First-principles data

compound  space group  case  functional  remark  result
rhombohedral Sr2SeBr2  R-3m, rhombohedral  -  rVV10  without LO-TO splitting  highest zone-center phonon frequency 171 cm-1
monoclinic Cu8Ti3  C2/m, monoclinic  -  PBEsol  -  formation energy -0.06 eV/atom
monoclinic V11Fe  C2/m, monoclinic  neutral missing vanadium atom (Va_V) (site 2 of 5), 24-atom cell, Fe-rich  r2SCAN  -  formation energy 2.93 eV
Mo2S3Te  Pmc21  neutral S vacancy (site 3 of 3), 24-atom cell  r2SCAN+rVV10  -  mean outward shift of the defect site's first shell of neighbours -0.020 Å; largest shift of a host atom 0.054 Å
tetragonal FrLiHgSe2  I-4m2, tetragonal  sulfur at the selenium position (SSe), 1 in 10  HSE06  doubtful: it includes the strain energy of another functional's geometry  substitution energy 0.15 eV
cubic MnCo2Pb  Fm-3m, cubic  -  r2SCAN-L  -  density of states within about 0.4 eV of the Fermi level 0.512 states/eV per atom; spin polarisation near the Fermi level 23.25 %; largest spin moment on one atom 3.367 μB
FeAgO4  I41/a  -  PBEsol  -  formation energy -0.60 eV/atom
tetragonal Ir3Rh  P4/mmm, tetragonal  neutral missing iridium atom (VIr) (next to 12 Ir), 32-atom cell  r2SCAN  -  density of states within about 0.4 eV of the Fermi level 1.029 states/eV per atom